DFT results

| Crystal | Symmetry | Case | Theory | Theoretical E_g [eV] |
|---|---|---|---|---|
| NiCuZnAl | P4mm | (110) surface, 8.2 Å film | r²SCAN+rVV10 | 0.00 |
| Cs2Li3Br5 | C2/m | (010) surface, 6.5 Å film | HSE06 | 4.97 |
| Ba2NiO4 | I4/mmm | - | HSE06 | 0.00 |
| LaRuGe | P4/nmm | (100) surface, 8.6 Å film | HISS | 0.00 |